First-principles data

crystal, space group, method, result, lab value
triclinic MnRhF6, P-1, r2SCAN+U, mass density 4.70 g cm⁻³, -
monoclinic Tl2Sn2S3, C2/c, r2SCAN meta-GGA, mass density 6.14 g cm⁻³; formation energy with respect to competing phases -14 meV/atom; atomization energy per atom 3.27 eV/atom, Tl2Sn2S3 (monoclinic): density = 6.55 g/cm³ (X-ray)